DFT results

compound	space group	system	theory	remark	result	experiment
O2Ti	C2/c	-	DFT-r2SCAN	-	formation energy -3.22 eV atom⁻¹	O2Ti (rutile, P42/mnm): formation enthalpy = -944.6 kJ/mol (298 K)
PuCmFe4	P-3m1	-	DFT-r2SCAN	-	maximum local magnetic moment 7.22 Bohr magnetons; magnetization 0.45 T; unsigned degree of spin polarisation at E_F 70 %; energy gain of the FM state over the most stable alternative spin configuration -209 meV per magnetic atom	-
AgInS2	Pnma	-	DFT-r2SCAN	-	formation energy -0.53 eV atom⁻¹	-
Mg3InN3	R3m	(11-20) surface	DFT-r2SCAN	-	γ_surf 1.47 J/m^2	-
orthorhombic GePt	-	(101) facet	DFT-r2SCAN	-	WF 5.02 eV	-
MoO5Sc2	C2/m	-	PET-MAD, harmonic, on a structure that the potential relaxed and DFT didn't	-	MLIP-predicted lowest ω_opt(Γ) (< 0 if imaginary) 153 cm⁻¹; highest zone-centre mode wavenumber from an ML force field neglecting LO/TO splitting 750 cm⁻¹; lowest vibrational wavenumber among modes that double the unit cell (machine-learned force field, negative when imaginary) 63 cm⁻¹; MLIP minimum phonon frequency ω_min (negative if imaginary, otherwise 0) 0 cm⁻¹; highest phonon wavenumber calculated with a machine-learning force field 750 cm⁻¹; average phonon frequency from a machine-learning interatomic potential 358 cm⁻¹	-
NbWS5	Pm	-	r²SCAN+rVV10	-	density 5.43 g/cm³; signed distance to the hull of all other phases (positive above) 35 meV atom⁻¹; cohesive energy per atom 5.28 eV atom⁻¹; total density of states (TDOS) at E_F 0.11 per eV per atom	-
Co3In2RuTi2	Pn-3m	-	DFT-r2SCAN	-	G 80 GPa; modulus of elasticity in tension 206 GPa	-
Sb2O2(C2O4)	P-1	no spin	r²SCAN+rVV10	-	average volume per atom 15.0 Å³/atom	-
BCoNi	Fmmm	-	DFT-r2SCAN	-	formation energy -0.22 eV atom⁻¹	-
BrF5	Pnma	-	diffusion Monte Carlo on cohesion (with LDA's fixed nodes, against r²SCAN+rVV10)	-	DMC correction to the cohesive energy -0.29 eV atom⁻¹	-
AsFe2O5	P2/c	-	r²SCAN+U	-	maximum local magnetic moment 3.96 Bohr magnetons; magnetization 0.00 T; energy gain of the FM state over the most stable alternative spin configuration -53 meV per magnetic atom	-
Ga2Ge	P2/c	-	DFT-r2SCAN	-	average volume per atom 20.6 Å³/atom	-
Ta3Ni2Ga	C2/m	-	DFT-r2SCAN	the magnetic order is undecided	magnetization M 0.07 Bohr magnetons per atom	-
AsCa2CuGeSn	P2_1/m	-	DFT-r2SCAN	-	exothermicity of the N2 uptake reaction 1.55 eV per molecule; N2 uptake by weight in the first reaction step 6.8 %	-
AlBMn3	P6_3/mmc	-	DFT-r2SCAN	-	maximum local magnetic moment 2.92 Bohr magnetons; magnetization 1.72 T; unsigned degree of spin polarisation at E_F 3 %; energy gain of the FM state over the most stable alternative spin configuration 33 meV per magnetic atom	-
Fe3GaO6	R-3m	-	r²SCAN+U	-	maximum local magnetic moment 4.03 Bohr magnetons; magnetization 0.00 T; energy gain of the FM state over the most stable alternative spin configuration -229 meV per magnetic atom	-
Al6Cd4Fe4MnS20	R-3m	-	DFT-r2SCAN	-	average volume per atom 19.4 Å³/atom	-
LiSr2FeN2	P42/mnm	-	DFT-r2SCAN	-	maximum local magnetic moment 2.44 Bohr magnetons; magnetization 0.00 T; energy gain of the FM state over the most stable alternative spin configuration -3 meV per magnetic atom	-
CoMn3	P4_2/mnm	-	DFT-r2SCAN	-	magnetization M 0.00 Bohr magnetons per atom	-
Ge3Pt2	P6_3/mmc	no spin	DFT-r2SCAN	-	density 11.36 g/cm³; cohesive energy per atom 4.95 eV atom⁻¹; total density of states (TDOS) at E_F 0.332 per eV per atom	-
CoInLaO5	Pbam	-	r²SCAN+U	-	average volume per atom 13.0 Å³/atom	-
AgGa4P3Se2	C2/c	-	r²SCAN+rVV10	-	calculated electronic band gap 0.69 eV	-
O4TaTi	P-1	-	r²SCAN+U	-	formation energy -3.21 eV atom⁻¹	-